First-principles data

## TlMn(PO4)2 (space group R-3)
r2SCAN+U results
Mn spin moment magnitude (with SOC): 2.59 Bohr magnetons
total spin mag. moment incl. SO coupling: 2.75 μB per formula unit

## K₃NpO₂F₅ (space group I4₁/a, No. 88)
DFT (r2SCAN) results
Np spin moment magnitude (with SOC): 0.72 Bohr magnetons
total spin mag. moment incl. SO coupling: 0.91 μB per formula unit

## WMoCr (space group Amm2, No. 38)
DFT (r2SCAN) results
W spin moment magnitude (with SOC): 0.18 Bohr magnetons

## Na2Ca3PuO6 (space group C2/m)
r2SCAN+U results
Pu spin moment magnitude (with SOC): 3.41 Bohr magnetons

## RuPd₂Pt₉ (space group P4/mmm, No. 123)
DFT (r2SCAN) results
Ru spin moment magnitude (with SOC): 1.54 Bohr magnetons

## Fr₂PuF₆ (space group P3̄m1, No. 164)
DFT (r2SCAN) results
Pu spin moment magnitude (with SOC): 3.34 Bohr magnetons
total spin mag. moment incl. SO coupling: 3.83 μB per formula unit

## cubic Pu₂O₃
DFT (r2SCAN) results
Pu spin moment magnitude (with SOC): 4.14 Bohr magnetons
total spin mag. moment incl. SO coupling: 9.70 μB per formula unit

## MnGaTeO₆ (space group C2/c, No. 15)
r2SCAN+U results
Mn spin moment magnitude (with SOC): 3.47 Bohr magnetons
total spin mag. moment incl. SO coupling: 4.00 μB per formula unit

## UCuPN (space group P4/nmm, No. 129)
DFT (r2SCAN) results
U spin moment magnitude (with SOC): 0.91 Bohr magnetons
total spin mag. moment incl. SO coupling: 0.93 μB per formula unit

## Bi₂MnCl₈ (space group C2/m, No. 12)
r2SCAN+U+rVV10 results
Mn spin moment magnitude (with SOC): 4.48 Bohr magnetons
total spin mag. moment incl. SO coupling: 5.00 μB per formula unit

## KAgReCl₆ (space group P3̄1c, No. 163)
r2SCAN+rVV10 results
Re spin moment magnitude (with SOC): 1.77 Bohr magnetons

## BaSrNiWO₆ (space group F4̄3m, No. 216)
r2SCAN+U results
Ni spin moment magnitude (with SOC): 1.72 Bohr magnetons